First-principles data

Task: estimate the DFT-r2SCAN result for intermetallic WIr3Ga2 in P4/mmm, tetragonal.
Answer: mean W Bader volume 13.0 Å3, mean Ir Bader volume 17.4 Å3 and mean Ga Bader volume 9.9 Å3